Simulation summary

Q: What does transition-state theory on rev-vdW-DF2//r²SCAN+rVV10 give for the reaction N-H* + AsH3 → N-AsH2* + H2 on amorphous Si3N4 with 4.3 NH2 and 4.3 NH per nm² (1.16 nm² cell, gas at 10 Pa) (remark: this method missed its lab check on sticking probabilities; its edge-sharing tetrahedra may be unusually reactive; one patch of a glass that a learned potential made; the saddle covers only part of the step; the slab has a lower form)?
A: The log10 of the site-normalised net rate (s⁻¹) at 150 °C, parallel reactions not considered is -21.8, the log10 of the site-normalised net rate (s⁻¹) at 250 °C, parallel reactions not considered is -17.6, the log10 of the site-normalised net rate (s⁻¹) at 350 °C, parallel reactions not considered is -14.7 and the log10 of the site-normalised net rate (s⁻¹) at 450 °C, parallel reactions not considered is -12.6.

Q: What does transition-state theory on r²SCAN+rVV10 give for the reaction Hf(NMe2)4 → C8H23HfN4* + H* (by C-H scission; Hf(NMe2)4 = tetrakis(dimethylamido)hafnium) at a full inhibitor layer of 2,2,6,6-tetramethyl-3,5-heptanedione (enol) (bound by Hthd → C11H19O2* + ½ H2; 1.9 per nm²), less one molecule per cell, on bare Ru(0001) surface (at a gas pressure of 10 Pa, in a 1.57 nm² simulation cell) (remark: not checked against measurements; assumes that the H is carried off; with estimated vibrations)?
A: The log10 of the site-normalised net rate (s⁻¹) at 150 °C, parallel reactions not considered is 4.0, the log10 of the site-normalised net rate (s⁻¹) at 250 °C, parallel reactions not considered is 2.4 and the log10 of the site-normalised net rate (s⁻¹) at 350 °C, parallel reactions not considered is 0.9.

Task: estimate the transition-state theory on HSE06-D3(BJ)//r²SCAN+rVV10 result for the reaction [C4H9S]* + MoO2Cl2 → Cl* + [C4H9S]MoO2Cl at a full inhibitor layer of butanethiol (bound by BuSH + OH* → C4H9S* + H2O; 3.1 per nm²) on amorphous Ta₂O₅ with 4.7 OH/nm² (at a gas pressure of 10 Pa, in a 1.27 nm² simulation cell) (remark: not checked against measurements; an unconfirmed saddle; one patch of a glass that a learned potential made; the slab has a lower form; with estimated vibrations).
Answer: log10 of the site-normalised net rate (s⁻¹) at 250 °C, parallel reactions not considered 3.8, log10 of the site-normalised net rate (s⁻¹) at 400 °C, parallel reactions not considered 2.7 and log10 of the site-normalised net rate (s⁻¹) at 550 °C, parallel reactions not considered 2.0

Q: What does transition-state theory on r²SCAN+rVV10 give for the reaction O-H* + Ru(EtCp)2 → O-Ru(EtCp)* + EtCpH (Ru(EtCp)2 = bis(ethylcyclopentadienyl)ruthenium) at a full inhibitor layer of 2,2,6,6-tetramethyl-3,5-heptanedione (enol) (bound by Hthd + OH* → C11H19O2* + H2O; 1.4 per nm²) on amorphous SiO₂ with 4.1 OH/nm² (at a gas pressure of 10 Pa, in a 1.45 nm² simulation cell) (remark: not checked against measurements; one patch of a glass that a learned potential made; the reference layer relaxed to a lower form; the slab has a lower form; with estimated vibrations)?
A: The log10 of the site-normalised net rate (s⁻¹) at 150 °C, parallel reactions not considered is -34.6, the log10 of the site-normalised net rate (s⁻¹) at 250 °C, parallel reactions not considered is -27.8 and the log10 of the site-normalised net rate (s⁻¹) at 350 °C, parallel reactions not considered is -23.4.

Q: What does transition-state theory on optB88-vdW//r²SCAN+rVV10 give for the reaction [C2H6N]* + HfCp2Me2 → Me* + [C2H6N]Hf(C5H5)2Me (HfCp2Me2 = bis(cyclopentadienyl)dimethylhafnium) at a full inhibitor layer of bis(dimethylamino)dimethylsilane (bound by SiMe2(NMe2)2 → SiC4H12N* + C2H6N*; 1.3 per nm²) on bare W(110) surface (at a gas pressure of 10 Pa, in a 1.48 nm² simulation cell) (remark: not checked against measurements; with estimated vibrations)?
A: The log10 of the site-normalised net rate (s⁻¹) at 150 °C, parallel reactions not considered is -17.7, the log10 of the site-normalised net rate (s⁻¹) at 250 °C, parallel reactions not considered is -15.1 and the log10 of the site-normalised net rate (s⁻¹) at 350 °C, parallel reactions not considered is -13.3.

Q: What does transition-state theory on rev-vdW-DF2//r²SCAN+rVV10 give for the reaction [C4H9S]* + Ru(tmm)(CO)3 → [C4H9S]Ru(tmm)(CO)2* + CO (Ru(tmm)(CO)3 = tricarbonyl(trimethylenemethane)ruthenium) at a full inhibitor layer of butanethiol (bound by BuSH → C4H9S* + ½ H2; 5.4 per nm²), less one molecule per cell, on bare Pt(111) surface (at a gas pressure of 10 Pa, in a 1.67 nm² simulation cell) (remark: not checked against measurements; from a constrained structure, not a true saddle; the true top may be higher; with estimated vibrations)?
A: The log10 of the site-normalised net rate (s⁻¹) at 150 °C, parallel reactions not considered is -28.0, the log10 of the site-normalised net rate (s⁻¹) at 250 °C, parallel reactions not considered is -23.1 and the log10 of the site-normalised net rate (s⁻¹) at 350 °C, parallel reactions not considered is -19.6.

Q: What does transition-state theory on rev-vdW-DF2//r²SCAN+rVV10 give for the reaction O-[C3H9Si]* + Mo(MeCp)(CO)2(NO) → O-Mo(CO)2(NO)* + [C3H9Si]MeCp (Mo(MeCp)(CO)2(NO) = dicarbonyl(methylcyclopentadienyl)(nitrosyl)molybdenum) at a full inhibitor layer of (dimethylamino)trimethylsilane (bound by SiMe3(NMe2) + H* → SiC3H9* + C2H7N; 2.7 per nm²), less one molecule per cell, on amorphous Al₂O₃ with 7.2 OH/nm² (at a gas pressure of 10 Pa, in a 1.11 nm² simulation cell) (remark: not checked against measurements; one patch of a glass that a learned potential made; the slab has a lower form; with estimated vibrations)?
A: The log10 of the site-normalised net rate (s⁻¹) at 150 °C, parallel reactions not considered is -33.1, the log10 of the site-normalised net rate (s⁻¹) at 250 °C, parallel reactions not considered is -27.3 and the log10 of the site-normalised net rate (s⁻¹) at 350 °C, parallel reactions not considered is -23.3.

Q: What does transition-state theory on r²SCAN+rVV10 give for the reaction [C8H17S]* + MoCl5 → Cl* + [C8H17S]MoCl4* at a full inhibitor layer of 1-octanethiol (bound by OctSH → C8H17S* + ½ H2; 5.9 per nm²) on bare Mo(110) surface (at a gas pressure of 10 Pa, in a 1.54 nm² simulation cell) (remark: not checked against measurements; from a constrained structure, not a true saddle; the adsorbed precursor is ionized, so this holds only at about one per cell; the top may be a constrained point on the way into the layer; with estimated vibrations)?
A: The log10 of the site-normalised net rate (s⁻¹) at 250 °C, parallel reactions not considered is -15.1, the log10 of the site-normalised net rate (s⁻¹) at 400 °C, parallel reactions not considered is -11.9 and the log10 of the site-normalised net rate (s⁻¹) at 550 °C, parallel reactions not considered is -9.8.